DFT results

r²SCAN run on Sr2Fe2OSe2F2 (I4/mmm), (100) surface, 8.0 Å film finished: work function = 3.38 eV
HSE06 run on Nb6Mo5Al (Immm, #71), (001)-oriented surface, 20.3 Å film finished: work function = 4.83 eV
r2SCAN+SOC run on Sc2RuZn4 (P4/nmm, #129), (100)-oriented surface, 6.7 Å film finished: work function = 4.06 eV
r²SCAN run on HfB2, (10-11) film, about 15 Å thick, with V for the outermost Hf finished: work function = 4.82 eV